DFT results

crystal, symmetry, method, B_0 [GPa]
rhombohedral Hf1 Lu1 N2, "R-3m, rhombohedral", DFT-PBEsol, 237
W2O5, C2/c, r2SCAN+U, 153